DFT results

MgPd3O6 (space group #65) was studied in r²SCAN, where its average on-site harmonic force constant for magnesium equals 91 N/m, its average on-site harmonic force constant for palladium equals 511 N/m and its average on-site harmonic force constant for oxygen equals 258 N/m. Within r²SCAN, Rb(HF)(H2PO4) (space group #33) is found to have a constant-volume specific heat capacity at 298 K of 0.676 kJ/(kg K).